DFT results

- tetragonal Hg2PoTe (P4/mmm, #123), +3% uniaxial deformation along [110]: PBEsol density of electronic states g(E) within roughly 0.2 eV on either side of the Fermi level 0.580 states/eV per atom, ⟨vF⟩ 8.138 10⁵ m/s, uniaxial stress σ (positive in tension) 2.238 GPa
- Pt7Cu (Fm-3m), +3% biaxial strain in the (001) plane: r2SCAN density of electronic states g(E) within roughly 0.2 eV on either side of the Fermi level 1.260 states/eV per atom, half-trace of the in-plane stress tensor (compression negative) 6.545 GPa
- trigonal HfS2 (P-3m1, #164), in the PtS2 lattice: LDA density of electronic states g(E) within roughly 0.2 eV on either side of the Fermi level 0.096 states/eV per atom
- Au3Cu (Pmmn): HSE06 density of electronic states g(E) within roughly 0.2 eV on either side of the Fermi level 0.254 states/eV per atom
- BaPd2AsSb (I4/mmm): SG4 density of electronic states g(E) within roughly 0.2 eV on either side of the Fermi level 0.456 states/eV per atom
- hexagonal GaPuRh (P-62m, #189): mBEEF (remark: not the ground state) density of electronic states g(E) within roughly 0.2 eV on either side of the Fermi level 2.320 states/eV per atom, spin polarization near the Fermi level 74.43 %, largest atomic spin magnetic moment 5.284 μB
- tetragonal AgIr5 (P4/mmm, #123): PBEsol density of electronic states g(E) within roughly 0.2 eV on either side of the Fermi level 0.894 states/eV per atom, Hill-averaged shear modulus GH 156.4 GPa, polycrystalline Young's modulus (Hill) 400.4 GPa, elastic tensor component C11 601.2 GPa, elastic tensor component C12 154.9 GPa, elastic tensor component C13 205.3 GPa
- tetragonal SbZn2Zr (I-4m2, #119): HSEsol density of electronic states g(E) within roughly 0.2 eV on either side of the Fermi level 0.280 states/eV per atom, ⟨vF⟩ 6.377 10⁵ m/s
- L10 AuCu (P4/mmm), -4.5% biaxial strain in the (100) plane, other dimensions held: HLE17 density of electronic states g(E) within roughly 0.2 eV on either side of the Fermi level 0.242 states/eV per atom, ⟨vF⟩ 13.66 10⁵ m/s
- tetragonal Br2Cl2CuTl2 (I4/mmm, #139): vdW-DF-cx density of electronic states g(E) within roughly 0.2 eV on either side of the Fermi level 0.500 states/eV per atom
- tetragonal BCCu2In2Rh4 (I4/mmm, #139): HSE06 density of electronic states g(E) within roughly 0.2 eV on either side of the Fermi level 0.210 states/eV per atom
- cubic Bi2GaSn (Fm-3m, #225): PBEsol density of electronic states g(E) within roughly 0.2 eV on either side of the Fermi level 0.620 states/eV per atom
- tetragonal HfN2Ti3 (P4mm, #99), +1.5% uniaxial deformation along [001]: PBEsol density of electronic states g(E) within roughly 0.2 eV on either side of the Fermi level 0.482 states/eV per atom, energy relative to the unstrained structure 2.074 meV/atom, uniaxial stress σ (positive in tension) 3.377 GPa
- tetragonal AgCu3In5 (I-4m2, #119): MS2 density of electronic states g(E) within roughly 0.2 eV on either side of the Fermi level 0.295 states/eV per atom
- tetragonal Ce2Pt4Sn3Zn (P-4m2, #115): SOGGA11 density of electronic states g(E) within roughly 0.2 eV on either side of the Fermi level 2.017 states/eV per atom, spin polarization near the Fermi level 61.82 %, largest atomic spin magnetic moment 0.655 μB
- monoclinic In3S2Te2 (C2/m, #12): PBEsol density of electronic states g(E) within roughly 0.2 eV on either side of the Fermi level 0.245 states/eV per atom